With r2SCAN, we obtain for ScNiRh₄In₂ (space group P4/mmm) a calculated band gap Eg of 0.0 eV. With HSE06, we obtain for CdSn₂F₆·6H₂O (space group P1̄) a calculated band gap Eg of 5.3 eV. Calculations on MgHfN2 (space group I41/amd) with GW (G0W0 from r2SCAN) yield a calculated band gap Eg of 1.9 eV. Calculations on C₁₈H₁₄Cl₂N₂Pt (space group C2/c) with r2SCAN+rVV10 yield a calculated band gap Eg of 2.2 eV. With r2SCAN, we obtain for LiIr5Be6 (space group Immm) a calculated band gap Eg of 0.0 eV. With HSE06, we obtain for Mn₅SiP₂ (space group Immm) a calculated band gap Eg of 0.0 eV. Calculations on RbAcHgO3 (space group P21/m) with HSE06 yield a calculated band gap Eg of 3.8 eV. Calculations on Pb₂YPaS₆ (space group R3) with HSE06 yield a calculated band gap Eg of 2.6 eV. Calculations on Fr2LiCmBr6 (space group Fm-3m) with HSE06 yield a calculated band gap Eg of 5.3 eV. With r2SCAN, we obtain for Ca₂LaGaO (space group P4/mmm) a calculated band gap Eg of 0.0 eV. With HSE06, we obtain for ZnBeGe₂N₄ (space group I4̄) a calculated band gap Eg of 3.8 eV. With HSE06, we obtain for TlPdBr3 (space group C2/c) a calculated band gap Eg of 1.7 eV. Calculations on AmCm4O10 (space group R-3m) with HSE06 yield a calculated band gap Eg of 0.0 eV. With r2SCAN+rVV10, we obtain for C₄H₈ClF₂NO₂ (space group P2₁/c) a calculated band gap Eg of 5.2 eV. Calculations on MgNbN₂ (space group I4₁/amd) with HSE06 yield a calculated band gap Eg of 0.0 eV. With HSE06, we obtain for BaPd₂S₄ (space group P2₁/m) a calculated band gap Eg of 1.8 eV. With HSE06, we obtain for CuMgCr₄Se₈ (space group F4̄3m) a calculated band gap Eg of 0.0 eV. Calculations on Ca₂Pd₄As₃P (space group P4̄m2) with HSE06 yield a calculated band gap Eg of 0.0 eV. With HSE06, we obtain for CaMn(SO4)2 (space group P-3m1) a calculated band gap Eg of 6.2 eV. With HSE06, we obtain for LiSc(CN₂)₂ (space group Pbcn) a calculated band gap Eg of 4.2 eV. With r2SCAN+U, we obtain for HfVO₄ (space group I4₁md) a calculated band gap Eg of 1.0 eV. Calculations on BaCuCr2O8 (space group P-1) with HSE06 yield a calculated band gap Eg of 3.2 eV. Calculations on Mn₄Co₈Ga₃Al (space group R3̄m) with r2SCAN yield a calculated band gap Eg of 0.0 eV. With HSE06, we obtain for C₆H₁₃ClN₂ (space group Cmc2₁) a calculated band gap Eg of 6.2 eV. Calculations on Ba₂SrPbSe₄ (space group P2/m) with HSE06 yield a calculated band gap Eg of 2.8 eV. With HSE06, we obtain for BaZnOSe (space group P6₃mc) a calculated band gap Eg of 3.1 eV. Calculations on Na3NiSc2O6 (space group C2/m) with r2SCAN+U yield a calculated band gap Eg of 0.8 eV. With HSE06, we obtain for C₆H₁₆I₂N₂Pd (space group C2/c) a calculated band gap Eg of 2.7 eV. With HSE06, we obtain for C₃H₅NO (space group P2₁/c) a calculated band gap Eg of 5.2 eV. Calculations on KPb2MoF8 (space group P2/m) with HSE06 yield a calculated band gap Eg of 3.5 eV. Calculations on SrVH2O (space group I4/mcm) with HSE06 yield a calculated band gap Eg of 2.9 eV. Calculations on Ti2Pd2InBi (space group I-42d) with r2SCAN yield a calculated band gap Eg of 0.5 eV.